1. Rb2TeS2 in Cmc2_1, +2% biaxial strain in the (001) plane: LDA mean atomic volume 30.1 Å³/atom
2. TiSn3Se8 in P2/m, +2.4% uniaxial strain along [100]: r²SCAN+D3(BJ) average DOS within approximately ±0.4 eV of the Fermi level 0.231 states/eV per atom, energy difference ΔE with respect to the unstrained lattice 4.181 meV per atom, longitudinal stress in uniaxial tension (+) or compression (−) 2.153 GPa